DFT results

[LAK + Boltzmann transport with a constant relaxation time] OsSc₃C₄ (#12), r²SCAN geometry, b < c < a setting (remark: the same calculation in r2SCAN missed its lab check on Hall coefficients for a constant mean free path; may not be converged; so anisotropic that a polycrystal's value can lie far from the mean): direction-averaged initial slope dρ_H/dB of the ordinary Hall resistivity at 295 K (negative if electron-like) = 1.91 ×10⁻¹⁰ m³/C
[a mean-field microkinetic model on optB88-vdW//rev-vdW-DF2 (worse than guessing on published processes)] thermal atomic layer deposition of Co on Co(0001) from CoCl₂ and CH₃OH, with CoCl₂ dosed first, doses: 10 Pa for 2 s then 100 Pa for 10 s, with 5 s purges (remark: this model missed its lab check; growth may be false or begin too cold, as the functionals may put it too far downhill; unlimited, CVD-like growth from an endless supply of gas): net GPC (Co, 400 °C) = 1.0 atoms/nm²
[r2SCAN] amorphous indium gallium zinc oxide with an atomic ratio of In:Ga:Zn = 2:2:1, O atom (bonded to 2 Ga and 1 Zn; 2.73 Å from the defect) at interstitial H (charge +1; as a hydroxyl; nearest metals In at 2.6 Å, Ga at 2.6 Å, In at 2.7 Å, Ga at 2.7 Å and Ga at 3.0 Å) (remark: not checked against measurements; a learned potential made the glass; without the cell's charged background, about 0.2 eV higher per unit of positive charge; with the core hole its sign may differ): initial-state contribution to the O 1s binding energy shift from the average over O atoms in the defect-free film = 0.38 eV, initial-state chemical shift of the O 1s XPS binding energy from the same atom's defect-free value = 0.10 eV
[ωB97M-V/C-PCM//B3LYP-D4 with no outer waters] the aqueous equilibrium [Ti(OH)4(H2O)2] + C6H9N3O2 ⇌ [Ti(C6H8N3O2)(OH)3] + 3 H2O, ligand, in any protonation state: L-histidinate (remark: not checked against measurements, and ωB97M-V/SMD's mean absolute error on binding constants is 8.1 log units): base-10 logarithm of the equilibrium constant at 25 °C = 15.4
[r2SCAN] amorphous InGaZnO4 of low density (5.24 g/cm³), Zn atom (with a share of the trapped electrons; neighbours O at 1.92 and 1.95 Å; nearest metal In at 2.53 Å; 2.09 Å from the defect) at an O vacancy (charge 0; the missing O was bonded to 2 In and 1 Zn; nearest metals In at 1.8 Å, Zn at 2.1 Å, In at 2.5 Å, Ga at 3.1 Å and Ga at 3.6 Å) (remark: not checked against measurements; a learned potential made the glass; with the core hole its sign may differ): initial-state contribution to the Zn 1s binding energy shift from the average over Zn atoms in the defect-free film = 1.33 eV, initial-state chemical shift of the Zn 1s XPS binding energy from the same atom's defect-free value = 0.75 eV
[PBE0-D3(BJ)//ωB97X-D3(BJ)] gas-phase dissociation Si(nBu)F2 → Si(nBu)F + F (remark: not checked against measurements): bond cleavage energy at 0 K = 5.22 eV
[ωB97M-V/SMD//B3LYP-D4 with no outer waters] [SnF₄(H₂O)₂] (solvent: water), singlet with an octahedral ligand arrangement: ε_HOMO = -12.938 eV, energy of the lowest unoccupied molecular orbital (which may be diffuse) = -0.038 eV, continuum solvation energy = -191.8 kJ/mol, electric dipole moment = 15.33 D
[B2GP-PLYP-D3(BJ)//ωB97X-D3(BJ)] gas-phase dissociative electron attachment e⁻ + HfBr(NMe2) → HfBr + NMe2⁻ (remark: not checked against measurements; the spin-orbit correction may lower a closed shell slightly too much; spin-contaminated): thermodynamic threshold energy at 0 K = 3.81 eV
[r2SCAN + T-matrix and Boltzmann transport] zinc-blende boron phosphide, Crᵢ defect, electrically neutral (remark: this method missed its lab check): concentration of defects at which the phonon thermal conductivity at room temperature falls by 10% = 3.1e+18 per cm³, concentration of defects at which the phonon thermal conductivity at room temperature falls by 50% = 4.5e+19 per cm³
[r2SCAN+rVV10] a free-standing (110) film of 10 cation layers cut from polar orthorhombic (Pca21) Hf0.5Zr0.5O2, polar axis c, Hf and Zr in alternate planes, bare (remark: not checked against measurements): effective coordination number in cation layer 1 from the surface, averaged over both faces = 5.3, effective coordination number in cation layer 2 from the surface, averaged over both faces = 6.6, effective coordination number in cation layer 3 from the surface, averaged over both faces = 6.9, effective coordination number in cation layer 4 from the surface, averaged over both faces = 6.8, effective coordination number in cation layer 5 from the surface, averaged over both faces = 6.8
[PBEsol] Ni₂CaSi₂ (#139) (remark: not checked against measurements): electron-phonon coupling constant λ = 0.315, electron–phonon transport coupling parameter λtr for current along a = 0.364, transport EPC constant λtr (c axis) = 0.315, logarithmically averaged phonon energy ħω_log = 20.3 meV
[r2SCAN on r2SCAN+rVV10 geometries] 180° wall with an (010) wall plane in the polar o-phase (Pca2_1) of Zr₀.₉₆₄Si₀.₀₃₆O₂, tetragonal mode changing sign across the wall, no offset between polar layers, locally Pbca, one random occupation of a 168-site cell (remark: not checked against measurements; a lower form on the path isn't counted): domain wall energy density = 24 mJ/m²